DFT results

Task: estimate the r2SCAN+rVV10 result for hexagonal TaB2(10-11)/orthorhombic GeS(100) (remark: this method failed a lab check: work of separation).
Answer: ideal work of separation 0.884 J/m^2

Q: What does r2SCAN+rVV10 give for cubic ZrC(100)/tetragonal Zr2Si(001)?
A: The ideal work of separation is 3.37 J/m^2, the shortest interatomic distance across the interface is 2.31 Å and the V_CPD is 0.0385 eV.

Task: estimate the r2SCAN+rVV10 result for cubic K(110)/cubic LaPt2(110).
Answer: ideal work of separation 0.947 J/m^2, shortest interatomic distance across the interface 3.23 Å and V_CPD -1.03 eV

Task: estimate the r2SCAN+rVV10 result for cubic Cs2GeF6(110)/cubic SrCl2(110).
Answer: ideal work of separation 0.297 J/m^2, shortest interatomic distance across the interface 2.53 Å and interface dipole Δ -0.0719 eV